The reaction F* + aniline → NHPh* + HF on F-terminated amorphous HfO₂ (6.7 F nm⁻²) (slab cell with a surface area of 1.19 nm²) was studied in r2SCAN+rVV10 (remark: this method missed its lab check on barriers; includes a rearrangement of the surface; one patch of a glass that a learned potential made; the slab has a lower form), where its surface reaction barrier starting from the adsorbed state equals 2.04 eV.
The reaction O-H* + Ru(tmm)(CO)3 → O-Ru(CO)3(tmm·H)* (Ru(tmm)(CO)3 = tricarbonyl(trimethylenemethane)ruthenium) at a full inhibitor layer of (tert-butyl)(dimethylamino)dimethylsilane (bound by SiMe2(tBu)(NMe2) + H* → SiC6H15* + C2H7N; 2.1 per nm²), less one molecule per cell, on amorphous SiO₂ surface bearing 4.1 OH groups per nm² (slab cell with a surface area of 1.45 nm²) was studied in ωB97M-V//r2SCAN+rVV10 (remark: not checked against measurements; one patch of a glass that a learned potential made; the slab has a lower form), where its final-state energy with products adsorbed, relative to reactants at infinite separation equals -0.61 eV.
Within RPBE//rev-vdW-DF2, Co(CH₂CHCH)(CO)₃ on the Co/Si-terminated (100) surface of CoSi at an initial CO coverage of 3.8 nm⁻² (lateral cell area: 1.56 nm²) (remark: the same calculation in rev-vdW-DF2 missed its lab check on clean surfaces) is found to have a ΔE_form (ref. Co(s), CH₄(g), H₂O(g), H₂(g)) of 9.39 eV and an adsorption energy difference from the bare surface (positive if weaker) of 0.01 eV.
Within HSE06 on r2SCAN geometries, an In atom (with a share of the trapped electrons; neighbours O at 2.18, 2.19, 2.20 and 2.22 Å; nearest metal In at 2.85 Å; 2.13 Å from the defect) at an O vacancy holding one H (charge -1; as H on metal; the missing O was bonded to 2 In and 1 Ga; nearest metals In at 1.9 Å, Ga at 1.9 Å, In at 2.1 Å, Zn at 3.9 Å and Zn at 3.9 Å) in amorphous InGaZnO4 of low density (5.53 g/cm³) (remark: such values missed their lab check, which had only other elements; a learned potential made the glass; metals trap two of the electrons, and in HSE06 such forms are almost never as stable as charge +1) is found to have a ¹¹⁵In C_Q of -250 MHz and a quadrupole asymmetry parameter η of 0.86.
the gas-phase dissociation BiCl2⁺ → BiCl⁺ + Cl was studied in ωB97M-V//ωB97X-D3(BJ) (remark: not checked against measurements), where its dissociation energy at 0 K equals 2.54 eV.
amorphous In-Zn-O (In:Zn = 1:2) containing one interstitial O₂ molecule (at a site beside a void where it rests at charge -1 as a superoxide ion, with O bonded to Zn at 2.08 Å, Zn at 2.15 Å, Zn at 2.49 Å, and O bonded to In at 2.22 Å, In at 2.47 Å) was studied in DD-PBE0 (remark: a learned potential made the glass; not checked against measurements, and a related check on crystals missed; one site in one model; includes a lasting rearrangement of the glass), where its charge-state transition level (-1/-2) under the CBM equals 0.79 eV.
Off-center substitutional H at the Ta site in Ta [Im3̄m, #229] was studied in RPBE + defect scattering theory, where its Δρ_0/c in the dilute limit equals 5.81 μΩ cm per at.%.
Within r2SCAN+rVV10, Hf(OiPr)4 adsorbed on bare Cu(111) (adsorbed without dissociation, 0.67/nm²) is found to have a length of the shortest adsorbate-to-surface Hf-Cu bond of 3.16 Å, a length of the shortest adsorbate-to-surface O-Cu bond of 2.13 Å, a largest change in d(Hf–O) from the free to the adsorbed molecule of 0.077 Å, a largest change in d(C–O) from the free to the adsorbed molecule of 0.032 Å and a largest change in d(C–H) from the free to the adsorbed molecule of 0.012 Å.
NiGa5 [I4/mcm] (r2SCAN structure) was studied in DFT (r2SCAN), where its ρ₀λ product along a (constant mean free path approximation) equals 28.0 ×10⁻¹⁶ Ω m², its c-axis ρ₀λ figure of merit in the constant-mean-free-path approximation equals 10.8 ×10⁻¹⁶ Ω m² and its resistivity times electron mean free path (same λ for all states, from the directional mean of the conductivity) equals 18.3 ×10⁻¹⁶ Ω m².
Within RPBE, interfacial Cu in the Mo(110)/Ti-TiN(111) coincidence interface (Ti-terminated TiN) (interfacial solute density of one atom per 0.98 nm², 14:13 surface cells in coincidence at 0.8°, TiN side strained by 0.2% and -2.7%) (remark: the same calculation in r2SCAN missed its lab check; an idealized interface, with no sites tried inside the TiN) is found to have a ΔW_sep per solute atom (Rice-Wang), solute on the Mo fracture surface, negative for embrittlement of -0.52 eV.
an added fluorine atom in amorphous TiSi (avg. over cells, w/o ZPE) was studied in PBEsol on rescaled r2SCAN geometries (remark: not checked against measurements; a site's energy may be too low, if the glass itself settled; a most stable site has a host atom moved to another place, and a lower one may have been missed; a saddle's energy may be too low, if the glass itself settled; for H in metallic glasses such barriers are mostly above the measured ones; a learned potential made the glass), where its diffusion activation energy equals 1.83 eV.
HF adsorbed on Ru(0001), with a full layer of H in fcc hollows (coverage 0.99 per nm², intact) was studied in rev-vdW-DF2 (remark: not checked against measurements), where its electronic adsorption energy ΔE_ads, exothermic negative equals -0.13 eV.
The B_Si-Sn_Si complex in diamond cubic Si [Fd3̄m, #227] (lowest-energy configuration for each charge state) was studied in DFT (r2SCAN), where its relaxation volume for q = -1, E_F at the VBM equals -5.8 Å³, its relaxation volume in charge state -1 with the Fermi level at the conduction band minimum equals -3.0 Å³, its ∂E^f/∂ε_biax, (001) plane, tensile ε > 0, q = -1, E_F = VBM equals 44 meV/%, its dE_f/dε for uniaxial stress ∥ [110] (ε > 0 in tension, q = -1, E_F = E_VBM, min. over orientations) equals 16 meV/% and its maximum strain derivative of the defect formation energy over orientations, uniaxial tension along [110], charge state -1, Fermi level at the VBM equals 26 meV/%.
A Cuᵢ center in zinc-blende AlAs [F4̄3m, #216] (BTE-RTA, T = 300 K, q = +1, n_def = 1e20 cm⁻³, carrier-phonon scattering not included) was studied in HSE06 (partly with r2SCAN force constants) + T-matrix and Boltzmann transport (remark: the same calculation in r2SCAN missed its lab check on dopants that give free carriers; the defect's scattering is probably a little low), where its frequency at which the cumulative κ_L reaches 50% of its total equals 1.5 THz and its MFP below which phonons contribute 50% of the lattice thermal conductivity equals 230 nm.
O-deficient, N-doped tetragonal HfO₂ (P42/nmc) with 9.38% N on anion sites and 4.69% compensating vacancies on O sites (no applied stress or strain, modeled with a Hf₃₂O₅₅N₆ cell) was studied in r2SCAN+rVV10 (remark: not checked against measurements; the cell is held, and may deform if free), where its tr(ε_∞)/3 equals 5.04.
Within ωB97X-D3(BJ), gaseous ZrCl(OMe)3⁻ (doublet, anion of: chlorotrimethoxozirconium) (remark: the ion is at best metastable) is found to have a Hirshfeld charge on Zr of 0.48 e, a Hirshfeld charge on Cl of -0.40 e, a Hirshfeld q(OMe) per ligand of -0.37 e, a Hirshfeld spin population ρ_spin(Zr) of 0.88, a Hirshfeld spin population ρ_spin(Cl) of 0.03 and a Hirshfeld α − β electron population on each methoxo ligand of 0.03.